Computed values

| Crystal | Symmetry | Case | Method | Remark | Result |
|---|---|---|---|---|---|
| SiCl3 | R-3 | at 2 GPa | HSE06+D3 | - | calculated band gap 6.2 eV |
| ordered W0.75Mo0.25 | Cmmm, #65 | - | HISS | - | volume 16 Å³ per atom |
| Ba2AgAuO4 | C2/m, #12 | - | PET-OMAD-S (machine-learned potential) | - | volume 18 Å³ per atom |
| CaLa2ZrO6 | R3 | - | SevenNet-l3i5 (machine-learned potential) | - | elastic constant C44 48.26 GPa; Poisson's ratio (Hill average) 0.289; longitudinal speed of sound in a polycrystal 5.569 km/s; transverse speed of sound in a polycrystal 3.033 km/s; elastic Debye temperature 404.4 K |
| TiRh2Zn | Pmmm | - | HSE06 hybrid DFT | - | formation energy -1.0 eV per atom |
| Fr2CsK3I6 | C2/m, #12 | - | GGA-PBEsol | - | formation energy -1.6 eV per atom |
| Tl3BiSe4 | I4/mmm | - | DFT-LDA | - | elastic constant C33 76.84 GPa; elastic constant C44 11.35 GPa; Poisson's ratio (Hill average) 0.359; longitudinal speed of sound in a polycrystal 2.931 km/s; transverse speed of sound in a polycrystal 1.376 km/s; elastic Debye temperature 154.6 K |
| HfGe2SiO8 | I-4m2, #119 | - | GGA-PBEsol | - | bulk modulus 194 GPa |
| Ta2Al | Cmcm, #63 | - | PET-OMat-S (machine-learned potential) | doubtful: it relaxed to a cell whose proportions differ from the given one's by over 8% | volume 17 Å³ per atom |
| PoTeCl2 | C2/m, #12 | - | DFT-LDA | - | shear modulus (Hill average) 14.27 GPa; Young's modulus (Hill average) 36.34 GPa; highest zone-centre vibration of the computed cell 251.7 cm⁻¹; energy of mixing from PoCl and TeCl in the C2/m structure 1.026 meV/atom; Poisson's ratio (Hill average) 0.274 |
| KLiZnTe2 | Cm, #8 | - | GGA-PBEsol | doubtful | mean electronic relative permittivity 6.317; long-wavelength refractive index (mean over directions) 2.513 |
| Pd3Zn | I4/mmm, #139 | - | DFT-LDA | - | density of states within about 0.2 eV of the Fermi level 0.850 states/eV per atom; mean Fermi velocity 2.839 10⁵ m/s |
| Rh2SnPb3 | Pn-3m | - | HSE06 hybrid DFT | - | bulk modulus 94 GPa |
| Au2HgSiTe4 | I-42m, #121 | - | r2SCAN meta-GGA | - | formation energy -0.1 eV per atom |
| RuAl2 | Fddd, #70 | -0.5% equibiaxial strain in (100) | DFT-LDA | - | energy relative to the unstrained cell 0.922 meV/atom; mean in-plane stress, positive in tension -2.130 GPa |
| InB3N4 | P-4m2, #115 | - | GGA-PBEsol | - | volume 8 Å³ per atom |